First-principles data

PET-OMat-S (machine-learned potential) predicts that GaInLi<sub>2</sub>SSe<sub>3</sub> (P1) has a shear modulus (Hill average) of 17.01 GPa, a Young's modulus (Hill average) of 43.83 GPa, a Poisson's ratio (Hill average) of 0.288, a longitudinal speed of sound in a polycrystal of 3.807 km/s, a transverse speed of sound in a polycrystal of 2.076 km/s and an elastic Debye temperature of 237.1 K.
r2SCAN+D3(BJ) predicts that the sodium palladium bromide Na<sub>2</sub>PdBr<sub>6</sub> (R-3) has a bulk modulus of 18 GPa.
r2SCAN+D3(BJ) predicts that S<sub>5</sub>SeSn<sub>2</sub>Ti (Cm) has a mean electron effective mass of 1.08 m_e.
TM predicts that the cesium rhodium fluoride Cs<sub>3</sub>RhF<sub>6</sub> (Fm-3m) (remark: doubtful) has a mean electron effective mass of 1.56 m_e.
N12-SX gives the potassium sodium uranium chloride KNaUCl<sub>6</sub> (Cm) a calculated band gap of 3.08 eV.
PET-OMat-S (machine-learned potential) predicts that WAu7 (I4/mmm) has an elastic constant C44 of 47.47 GPa, a Poisson's ratio (Hill average) of 0.418, a longitudinal speed of sound in a polycrystal of 3.217 km/s, a transverse speed of sound in a polycrystal of 1.209 km/s and an elastic Debye temperature of 156.8 K.
DFT-r2SCAN predicts that Sr4AsBr5 (C2/m) has a transverse speed of sound in a polycrystal of 1.699 km/s and an elastic Debye temperature of 169.1 K.
DFT-HSE06 gives InAlPSb (P21/m) a density of states within about 0.2 eV of the Fermi level of 0.218 states/eV per atom.
DFT-PBEsol gives HfNi<sub>6</sub>Zn intermetallic (P-6m2) a formation energy of -0.27 eV/atom.
DFT-PBEsol predicts that NbAu<sub>7</sub> intermetallic (Fm-3m) has a formation energy of 0.13 eV/atom.
HSE06+D3(BJ) gives TaS2 (Fmm2) (started as Cmm2) a calculated band gap of 0.00 eV.
DFT-PBEsol predicts that BaBrPSr (R3m) has a lowest optical phonon at the zone centre (negative if imaginary) of 67.47 cm⁻¹.
DFT-r2SCAN predicts that the lanthanum platinum palladium boride La<sub>2</sub>Pt<sub>2</sub>Pd<sub>4</sub>B (I4/mmm) has a lattice constant a of 6.069 Å, a lattice constant c of 8.579 Å, a density of 11.61 g/cm³, a mean distance to the nearest neighbour of 2.376 Å, a shortest distance from La to its first shell of neighbours of 3.035 Å and a longest distance from La to its first shell of neighbours of 3.035 Å.
DFT-PBEsol predicts that BiCo<sub>2</sub>O<sub>6</sub>Sb (R-3) (ferromagnetic order) has a volume of 13.0 Å³/atom.
PBEsol+DMFT predicts that CoPt<sub>6</sub>Sn intermetallic (P4/mmm) ((001) biaxial strain, ε = +1%) has a largest lasting moment of a d shell in the paramagnet of 1.798 μB and a largest instantaneous moment of a d shell of 1.972 μB.
r2SCAN+SOC predicts that Pb<sub>7</sub>Bi<sub>2</sub> intermetallic (P-31m) ((0001) biaxial strain, ε = -1.6%) (remark: doubtful: the k-mesh, or the interpolation on it, may be too coarse) has a density of states within about 0.2 eV of the Fermi level of 0.656 states/eV per atom, an energy relative to the unstrained cell of 3.127 meV/atom and a mean in-plane stress, positive in tension of -0.853 GPa.